First-principles data

clean (111) surface of copper, tricarbonyl(1,3-cyclohexadiene)ruthenium adsorbed on a full inhibitor layer of 3-hexyne (bound by hexyne → C6H9* + ½ H2; 2.7 per nm²), less one molecule per cell,, supercell area of 1.48 nm² by transition-state theory on rev-vdW-DF2//r²SCAN+rVV10 (remark: not checked against measurements; the inhibitors move aside, over an unknown barrier; with estimated vibrations) -> Arrhenius activation energy of molecular desorption (250 °C) 0.59 eV, log10 of the rate constant of molecular desorption in s⁻¹ (150 °C) 11.0, log10 of the rate constant of molecular desorption in s⁻¹ (250 °C) 12.4
amorphous MoO<sub>3</sub> with 4.1 OH/nm² (model of the native oxide on Mo), tricarbonyl(trimethylenemethane)ruthenium adsorbed on a full inhibitor layer of butylphosphonic acid (bound by BuPO3H2 + OH* → PC4H10O3* + H2O; 3.4 per nm²), less one molecule per cell,, supercell area of 1.46 nm² by r²SCAN+rVV10 (remark: not checked against measurements; a structure isn't fully relaxed; one patch of a glass that a learned potential made; the reference layer relaxed to a lower form) -> molecular adsorption energy (negative if bound) -0.61 eV
clean (110) surface of tungsten, reaction [C4H9S]* + Al(iBu)3 → iBu* + [C4H9S]Al(iBu)2 (Al(iBu)3 = triisobutylaluminium) at a full inhibitor layer of butanethiol (bound by BuSH → C4H9S* + ½ H2; 6.1 per nm²), lateral cell area 1.48 nm², under 10 Pa of gas by transition-state theory on rev-vdW-DF2//r²SCAN+rVV10 (remark: not checked against measurements; an inhibitor lifts off the surface, over an unknown barrier; from a constrained structure, not a true saddle; the final products' energy is unknown; with estimated vibrations) -> log10 of the net rate per site in s⁻¹, ignoring competing reactions (150 °C) -67.9, log10 of the net rate per site in s⁻¹, ignoring competing reactions (250 °C) -55.7, log10 of the net rate per site in s⁻¹, ignoring competing reactions (350 °C) -47.3
amorphous Si3N4 with 4.3 NH2 and 4.3 NH per nm², reaction Mo(CO)6 → Mo(CO)5* + CO at a full inhibitor layer of octylphosphonic acid (bound by OctPO3H2 + NH2* → PC8H18O3* + NH3; 4.3 per nm²), 1.16 nm² cell, gas at 10 Pa by transition-state theory on HSE06-D3(BJ)//r²SCAN+rVV10 (remark: not checked against measurements; from a constrained structure, not a true saddle; its edge-sharing tetrahedra may be unusually reactive; one patch of a glass that a learned potential made; other bonds change too; the slab has a lower form; with estimated vibrations) -> log10 of the rate constant of the reaction from the adsorbed state in s⁻¹ (250 °C) -72.7
aminated (001) facet of monoclinic HfO<sub>2</sub> with bridge sites occupied by NH<sub>2</sub> at 3.8 groups/nm² and OH at 3.8 groups/nm², reaction O-H* + MoO2Cl2 → O-MoO2Cl* + HCl, supercell area of 1.06 nm² by rev-vdW-DF2//r²SCAN+rVV10 (remark: not checked against measurements; the slab has a lower form) -> reaction energy (from the separated reactants to the separated products) -0.54 eV
F-terminated amorphous Al<sub>2</sub>O<sub>3</sub> (7.2 F nm⁻²), bis(ethylcyclopentadienyl)ruthenium adsorbed on a full inhibitor layer of (dimethylamino)trimethylsilane (bound by SiMe3(NMe2) → SiMe3(NMe2)*; 0.9 per nm²), lateral cell area 1.11 nm², under 10 Pa of gas by transition-state theory on HSE06-D3(BJ)//r²SCAN+rVV10 (remark: not checked against measurements; crowded by its periodic images; one patch of a glass that a learned potential made; the slab has a lower form; with estimated vibrations) -> log10 of the equilibrium fractional coverage by the intact molecule, ignoring reactions (250 °C) -3.9
bare CoSi<sub>2</sub>(111) slab with a Si-Co-Si top trilayer, reaction HfCl4 → HfCl3* + Cl* at a full inhibitor layer of aniline (bound by aniline → C6H6N* + H*; 3.6 per nm²), lateral cell area 1.10 nm², under 10 Pa of gas by transition-state theory on optB88-vdW//r²SCAN+rVV10 (remark: not checked against measurements; from a constrained structure, not a true saddle; the top may be a constrained point on the way into the layer; with estimated vibrations) -> Arrhenius activation energy of the reaction from the adsorbed state (250 °C) 1.37 eV, log10 of the rate constant of the reaction from the adsorbed state in s⁻¹ (250 °C) -0.1, log10 of the reverse rate constant in s⁻¹ (250 °C) 6.9, log10 of the forward rate per site in s⁻¹, ignoring the reverse reaction (250 °C) -6.9
wurtzite-structure (B4) CoO(0001) with 5.7 bridging OH per nm², standing in for the native oxide of cobalt, reaction [C4H9S]* + Ru(tmm)(CO)3 → [C4H9S]Ru(tmm)(CO)2* + CO (Ru(tmm)(CO)3 = tricarbonyl(trimethylenemethane)ruthenium) at a full inhibitor layer of butanethiol (bound by BuSH + OH* → C4H9S* + H2O; 5.7 per nm²), less one molecule per cell,, supercell area of 1.40 nm² by HSE06-D3(BJ)//r²SCAN+rVV10 (remark: not checked against measurements; from a constrained structure, not a true saddle) -> transition-state energy (relative to the separated reactants) 4.02 eV, activation barrier (from the adsorbed state) 4.48 eV
clean (0001) surface of ruthenium, reaction [C3H3N2]* + Ru(tmm)(CO)3 → [C3H3N2]Ru(tmm)(CO)2* + CO (Ru(tmm)(CO)3 = tricarbonyl(trimethylenemethane)ruthenium) at a full inhibitor layer of imidazole (bound by imidazole → C3H3N2* + ½ H2; 4.4 per nm²), supercell area of 1.57 nm² by r²SCAN+rVV10 (remark: not checked against measurements; a spectator ligand has slipped on or left its metal; an unconfirmed saddle; the top may be a constrained point on the way into the layer) -> transition-state energy (relative to the separated reactants) 0.89 eV, activation barrier (from the adsorbed state) 1.53 eV
methylated amorphous SiO2 (a model of SiOCH), with 2.8 Si-CH3 and 1.4 OH per nm², bis(acetylacetonato)dicarbonylruthenium adsorbed on a full inhibitor layer of acetic acid (bound by AcOH + OH* → C2H3O2* + H2O; 0.7 per nm²), 1.45 nm² cell, gas at 10 Pa by transition-state theory on r²SCAN+rVV10 (remark: not checked against measurements; crowded by its periodic images; one patch of a glass that a learned potential made; the slab may have a lower form; with estimated vibrations) -> log10 of the equilibrium fractional coverage by the intact molecule, ignoring reactions (250 °C) -6.5
clean TiN (100) facet, reaction NiCp2 → C10H9Ni* + H* (by C-H scission, with the H going to the surface's N; NiCp2 = bis(cyclopentadienyl)nickel), lateral cell area 1.16 nm², under 10 Pa of gas by transition-state theory on optB88-vdW//r²SCAN+rVV10 (remark: r2SCAN+rVV10 missed its lab check on sticking probabilities; a higher saddle may lie on the way; a lower path may exist; the adsorbed molecule has a nearly broken bond; with estimated vibrations) -> log10 of the rate constant of the reaction from the adsorbed state in s⁻¹ (250 °C) -2.2
molybdenum (110) surface with an ordered (2×1) oxygen adlayer in three-fold hollows at half-monolayer coverage, reaction MoF6 → MoF5* + F*, supercell area of 1.12 nm² by r²SCAN+rVV10 (remark: this method missed its lab check on barriers; from a constrained structure, not a true saddle; includes a rearrangement of the surface; its electronic state is in doubt) -> activation barrier (from the adsorbed state) 0.68 eV